Calculated properties

With LAK on r2SCAN geometries, we obtain for an O atom (neighbours Ga at 1.88 Å (which has 4 O), Zn at 2.11 Å (5 O), In at 2.19 Å (5 O), In at 2.19 Å (4 O); 4.16 Å from the defect) at an O vacancy holding one H (charge 0; as H on metal; the missing O was bonded to 2 In and 1 Zn; nearest metals In at 2.0 Å, Zn at 2.1 Å, In at 2.6 Å, Ga at 3.2 Å and Ga at 3.3 Å) in non-crystalline InGaZnO4 formed by cooling at 270 kelvin per picosecond (remark: a learned potential made the glass; it may ionize in a larger cell; this form is never the stable one in HSE06) a site-projected s spin magnetisation (PAW sphere) of 0.009 electrons and a l = 1 projected spin population in the atom's PAW augmentation sphere of 0.050 electrons. Calculations on the Nb_Hf-Y_Hf associate in monoclinic HfO2 (P21/c) (charge +1, spin 1/2, about C1 symmetry, nucleus: Nb with 7 O at 1.88 to 2.24 Å, part of the defect, 3.71 Å from the atom with the most spin) with HSE06 (remark: transition-metal guests' couplings missed their lab check) yield an A_iso(⁹³Nb) of -1.59 MHz and an axial part (A∥ − A_iso)/2 of the niobium-93 hyperfine tensor of 0.36 MHz. Calculations on vacancy-mediated migration of gold in NbN (P-6m2) (N-site substitutional–vacancy pair, vacancy also on the N site) with optB86b-vdW on r2SCAN geometries (remark: the same calculation in r2SCAN missed its lab check) yield an activation energy of diffusion at a fixed vacancy concentration of 2.39 eV. Calculations on Sn on Nb's site in amorphous NbN (mean over sites) with r2SCAN (remark: a learned potential made the glass) yield a q_Bader(Sn) of 0.91 e, a V_B(Sn) of 16.0 Å3, a magnetic moment of the tin atom, m(Sn) of 0 Bohr magnetons and a distance from Sn to its nearest neighbor of 2.21 angstrom. Calculations on a Ta_Hf center in HfZrO4 (Pc) (net magnetization 0 μB (q = +1), 1 μB (q = 0)) with HSE06 yield a (+/0) CTL above the VBM of 4.66 eV and a (+/0) CTL below the CBM of 0.96 eV. With rev-vdW-DF2, we obtain for the reaction Si2H6* → 2 SiH3* on Ni-terminated δ-Ni2Si(100) (axes b < a < c) precovered with 2.9 PF3 per nm² (supercell area of 1.05 nm²) (remark: the barrier may be too high, as the path starts above the reactants' lowest state; the saddle has no imaginary mode on a rigid slab; the layer rearranges into a higher form than its reference, and a lower one may exist; the barrier may be too low, as DFT didn't follow the whole path; an earlier saddle may be higher) a breaking Si–Si bond length in the transition state of 3.28 angstrom, a net QTAIM charge on the adsorbate in the transition state of 0.25 e and a ΔE_ZPE‡ for the forward reaction of 0.02 eV. With LAK on r2SCAN geometries, we obtain for an O atom (bonded to 2 In and 2 Ga; 3.77 Å from the defect) at interstitial H (charge -1; as a hydroxyl; nearest metals Ga at 2.3 Å, In at 2.4 Å, Ga at 2.6 Å, In at 2.6 Å and In at 3.4 Å) in amorphous indium gallium oxide with an atomic In:Ga ratio of 3:1 (remark: such values missed their lab check; a learned potential made the glass; it may ionize in a larger cell; metals trap two of the electrons, and in HSE06 such forms are almost never as stable as charge +1) a ¹⁷O quadrupole coupling constant (C_Q) of 3.12 MHz. Calculations on the reaction O-H* + SiH3(NMe2) → O-SiH3* + HNMe2 (first ligand exchange) on a-SiO2 with 4.1 OH/nm² (1.45 nm² supercell) with ωB97M-V//r2SCAN+rVV10 (remark: r2SCAN+rVV10 missed its lab check on barriers; a lower path may exist; one patch of a glass that a learned potential made) yield an E_a, largest rise from a local minimum to a saddle point of 0.19 eV and an activation energy of the reverse step, largest rise from a minimum to a saddle of 0.66 eV. Calculations on a Gd_Cd center in sphalerite-type CdTe (atoms exchanged with reservoirs of the pure elements) with rev-vdW-DF2 with HSE06 band edges (remark: the guest's 4f shell is frozen; not checked against measurements) yield a formation energy (E_F = E_g/2) of -1.48 eV and a favored charge state for the Fermi level at the gap center of 1 e. With r2SCAN ΔSCF on r2SCAN+rVV10 geometries, we obtain for a surface O atom (bonded to H and 3 Mg, and to Ga of the adsorbate; donating 2 H bonds to O; 0.3 Å above the adsorbate-free surface's top heavy atom) beside intact adsorbed GaMe3 on hydroxylated MgO(111), with 13.1 bridging OH per nm² (coverage 1.09 per nm²) (remark: its lab check passed, but had no case like this) an O 1s core-level binding energy (CLBE, from the surface's pre-adsorption vacuum level, aligned to one measured peak) of 534.47 eV, an E_B(O 1s) − E_B(substrate O 1s) of 2.24 eV, an initial-state term of ΔE_B(O 1s) relative to the substrate line of 2.04 eV and an O 1s final-state shift vs. the substrate line of 0.20 eV. Calculations on the Al_Si-V_O associate in ZrSiO4 (I41/amd) (charge +2, spin 1/2, about C1 symmetry, nucleus: Zr with 8 O at 2.13 to 2.32 Å, 4.73 Å from the atom with the most spin) with PBEsol on HSE06 geometries yield a quadrupole interaction constant eQV_zz/h for zirconium-91 of -23.8 MHz and a site spin magnetisation (Voronoi-cell integration) of 0.002 electrons. With PBEsol on HSE06 geometries, we obtain for the Mg_Ti-V_O associate in antiferrodistortive SrTiO3 (charge +1, spin 1/2, on the O site with 4 Sr and 2 Ti at a mean 2.49 Å, about C1 symmetry, nucleus: Sr with 12 O at 2.63 to 2.93 Å, 2.89 Å from the atom with the most spin) (remark: this charge is never the stable one; some of the distortion may be the host's own; the sign means little, as η is near 1) an electric quadrupole coupling constant of strontium-87 of 18.2 MHz. With r2SCAN on r2SCAN+rVV10 geometries, we obtain for vanadium-doped 2H-MoTe2 (P63/mmc) at a doping level of 2.6×10²⁰ atoms/cm³ (2% Mo-site substitution) (neutral dopants periodically arranged in the layered bulk, cell fixed to the undoped r2SCAN+rVV10 one, spin-orbit interaction omitted) (remark: not checked against measurements) an unfolded spectral weight at the Fermi level of 70 %, a site-projected band weight on V (Fermi surface) of 8.6 % and a projected weight of the undoped band on the atom to be replaced, at the Fermi surface of 1.4 %. With r2SCAN on HSE06 geometries, we obtain for an Au_i center in corundum (Al2O3) (charge 0, spin 1/2, about C1 symmetry, nucleus: O with 3 Al at 1.82 to 1.99 Å and 1 Au at 2.13 Å, 2.13 Å from the atom with the most spin) (remark: this charge is never the stable one; in a test radical the isotropic part was over 25% off the all-electron value) an a_iso(¹⁷O) of -110 MHz and an A_dip(¹⁷O) (A∥ = A_iso + 2A_dip) of -22.6 MHz. With r2SCAN, we obtain for a Zn atom (bonded to 4 O; 2.59 Å from the defect) at an O vacancy holding two H (charge +2; as one H on metal and a hydroxyl; the missing O was bonded to 2 Ga and 1 Zn; nearest metals Ga at 1.8 Å, Zn at 2.2 Å, Ga at 2.9 Å, Zn at 3.1 Å and Ga at 3.2 Å) in amorphous gallium zinc oxide with an atomic Ga:Zn ratio of 1:1 (remark: not checked against measurements; a learned potential made the glass; without the cell's charged background, about 0.2 eV higher per unit of positive charge; with the core hole its sign may differ) a Zn 1s binding energy shift without final-state effects, relative to the Zn average in the defect-free film of 0.03 eV and a change in the atom's initial-state Zn 1s binding energy on introducing the defect of 0.31 eV. With r2SCAN-D4//ωB97X-D3(BJ), we obtain for the gas-phase protolysis WH2Cp2 + CH3SH → WH(CH3S)Cp2 + H2 (remark: the same calculation in ωB97M-V missed its lab check on activation energies) a ΔH‡(298 K) relative to separated reactants on the singlet surface of 190.0 kJ/mol. Calculations on the reaction HfCpCl3* + SiCl3* → HfCpCl2* + SiCl4* on Si-terminated HfSi(210) (axes b < c < a) with harmonic transition-state theory on RPBE//rev-vdW-DF2 (remark: a lower minimum than the products' lies just after the saddle) yield a log10 of the backward rate constant in site⁻¹ s⁻¹ at 300 °C and unit coverages of 9.7. With r2SCAN, we obtain for Rh impurity in VN (P-6m2) (Δμ_i ≤ 0 and vacancy E_f ≥ 0 as the only bounds on the rich limits, no limits from other compounds) (remark: this method missed its lab check) an activation energy for V-vacancy-mediated diffusion at equilibrium under V-rich conditions, referenced to the most stable site of 6.76 eV and an activation energy for V-vacancy-mediated diffusion at equilibrium under N-rich conditions, referenced to the most stable site of 4.05 eV. With r2SCAN, we obtain for substitutional O on the N site at a pure-edge threading dislocation (b = a) in AlN (P63mc) (Burgers vector 1/3⟨11-20⟩, line along [0001], glide plane (1-100), core structure: 4 ring, one defect per 10.0 Å of line) (remark: not checked against measurements) a Fermi level above the bulk VBM at which the defect at the core changes between charge states +1 and 0 of 2.55 eV and a charge transition level ε(+1/-1) in the bulk, relative to the VBM of 4.61 eV. Calculations on an N dangling bond (backed by two Si and one Ga) with O in place of the N near the interface of Si3N4 on the polar faces of Al0.25Ga0.75N (1.3 Å into the amorphous Si3N4 from interface 1, the metal face, (0001), of Al0.25Ga0.75N against Si3N4) with HISS (remark: one site in one model; not checked against measurements) yield a ΔE_rxn for passivation against O2 and N2 molecules at a mid-gap E_F of Al0.25Ga0.75N (negative exothermic) of -3.45 eV. With r2SCAN, we obtain for a P_i center in WSi2 (I4/mmm) (most stable interstitial site, P with 4 Si + 3 W neighbours, Si host atoms relaxed away from ideal sites, relative to gas-phase P2) (remark: not checked against measurements) a solution energy without ZPE correction of 5.66 eV and a solution energy E_sol including zero-point energy of 5.72 eV. Calculations on gaseous Ti(MeCp)F3 (name: trifluoro(methylcyclopentadienyl)titanium) with G0W0@ωB97X-D3(BJ)//ωB97X-D3(BJ) (remark: not checked against measurements) yield an ionization energy of occupied level 1, counted from the highest, degenerate levels grouped of 9.7 eV, an ionization energy of occupied level 2, counted from the highest, degenerate levels grouped of 9.9 eV, an ionization energy of occupied level 3, counted from the highest, degenerate levels grouped of 13.3 eV, an ionization energy of occupied level 4, counted from the highest, degenerate levels grouped of 13.7 eV, an ionization energy of occupied level 5, counted from the highest, degenerate levels grouped of 13.7 eV and an ionization energy of occupied level 6, counted from the highest, degenerate levels grouped of 13.8 eV. Calculations on a Co_i center in Ge4Se3S (P-1) (alloy with ordered site occupancies) with r2SCAN+rVV10 (remark: a lower state may be missing) yield a number of singly occupied orbitals in the +1 charge state of 2, a number of singly occupied orbitals in the 0 charge state of 1, a number of singly occupied orbitals in the -1 charge state of 0.0, an on-site magnetic moment of Co in the +1 charge state, integrated over the PAW sphere of 1.58 Bohr magnetons and an on-site magnetic moment of Co in the 0 charge state, integrated over the PAW sphere of 1.12 Bohr magnetons. With RPBE ΔSCF on r2SCAN+rVV10 geometries, we obtain for a Cl atom (in Cl2In; bonded to In, and to Ta of the surface; one of 2 alike) of reacted InCl3 (split into Cl2In (on Ta) and Cl (on Ta)) on bare cubic TaN(100), distorted (coverage 0.65 per nm²) (remark: its lab check passed, but had no case like this; the thin slab distorts; the surface is metastable, as it has a lower form; the slab is probably too thin, so it may be 0.4 eV off; other products may be lower) a BE(Cl 2p3/2) relative to the Fermi edge with single-line experimental calibration of 198.75 eV. With r2SCAN-D4//ωB97X-D3(BJ), we obtain for gaseous CoH(iPr-amd) (name: (N,N'-diisopropylacetamidinato)hydridocobalt) (remark: not checked against measurements; the double hybrid and the other functionals disagree) a vertical EA of 0.74 eV. With r2SCAN, we obtain for TaAl3 (I4/mmm) (D0₂₂, uniaxial deformation normal to (001) with the transverse lattice clamped) (remark: past the first instability in r2SCAN) a true stress σ at a tensile strain of 18% of 30.9 GPa, a true stress σ at a tensile strain of 21% of 32.1 GPa, a true stress σ at a tensile strain of 24% of 32.6 GPa, a true stress σ at a tensile strain of 27% of 32.3 GPa and a true stress σ at a tensile strain of 30% of 31.5 GPa. Calculations on a Ga atom (bonded to 6 O at 1.87 to 2.25 Å) in amorphous indium gallium oxide with an atomic In:Ga ratio of 1:2 (pristine structure from quench run 6) with r2SCAN with semicore states (remark: such values missed their lab check; a learned potential made the glass) yield a ⁷¹Ga NMR quadrupolar coupling parameter C_Q of -29.5 MHz. Calculations on a Sr_C center in C (Fd-3m) (charge state +1, 3 unpaired electrons, free-carrier scattering neglected, defect concentration 1 × 10²⁰ cm⁻³) with r2SCAN + T-matrix and Boltzmann transport (remark: this method missed its lab check on dopants that give free carriers; leaves out scattering by the defect's spin or reorientation) yield a phonon heat conductivity at a temperature of 200 K of 515 W/(m·K), a phonon heat conductivity at a temperature of 400 K of 369 W/(m·K) and a phonon heat conductivity at a temperature of 600 K of 343 W/(m·K). Calculations on conversion of surface-bound Mo(N(CH3)2)4 into Mo(CH3NCH2)(N(CH3)2)3* and an adsorbed H atom on a (110) molybdenum surface with a coadsorbed CO layer of 9.1 per nm² (supercell area of 1.75 nm²) with harmonic transition-state theory on RPBE//rev-vdW-DF2 (remark: any barrier to entering the layer is left out; may be too fast, as any rise to the separated fragments isn't counted) yield a log10 of the unblocked reaction probability per gas-surface encounter at 300 °C (no blocking by the layer) of -11.6. Calculations on an O atom (bonded to 5 Zn; to 4 Zn without the defect; 3.18 Å from the defect) at interstitial H (charge -1; as H on metal; nearest metals Zn at 1.6 Å, In at 1.9 Å, Zn at 2.7 Å, Zn at 3.0 Å and Zn at 3.1 Å) in amorphous indium zinc oxide with an atomic In:Zn ratio of 1:3 with r2SCAN (remark: such values missed their lab check; a learned potential made the glass; usually not the lowest form at this charge) yield a ¹⁷O quadrupole coupling constant (C_Q) of -2.49 MHz and a η (EFG) of 0.27. With HSE06 on r2SCAN+rVV10 geometries, we obtain for wurtzite AlN co-doped with Sr (12.5% of cation sites) and Hf (12.5% of cation sites) (fully relaxed, one Al36Sr6Hf6N48 SQS, uniform switching through the layered hexagonal (P6_3/mmc) structure) a calculated E_gap (at the transition state) of 2.78 eV. Calculations on the vapor-phase ligand metathesis of GeH2(CH3)2 with Al(CH3)3 giving GeH(CH3)3 and AlH(CH3)2 with transition-state theory with Eckart tunneling on ωB97M-V//ωB97X-D3(BJ) (remark: not checked against measurements) yield a log10(k_∞/k_coll) at 100 °C of -19.6, a log10(k_∞/k_coll) at 200 °C of -16.7, a log10(k_∞/k_coll) at 300 °C of -14.7 and a log10(k_∞/k_coll) at 400 °C of -13.4.